Calculated properties

slab model of the tetragonal HfO₂ (110) surface (P42/nmc, free-standing, 6 cation layers), each surface loses 1 O per 26 Å² cell and gains 2 F per O lost, hkl referred to a 3.6 × 3.6 × 5.2 Å cell by r2SCAN+rVV10 (remark: not checked against measurements; it may have no barrier to the lower form; only metastable) => surface energy σ (mean of both faces, relative to the crystal and free HF and H2O at 0 K) 0.5 J/m², E_rel w.r.t. bulk monoclinic P21/c, HF(g) and H₂O(g) at 0 K 275.9 meV per cation, ΔE above the lowest-energy configuration found for the same film 207 meV per cation, size of the vacuum-level shift from one face to the other 0.13 eV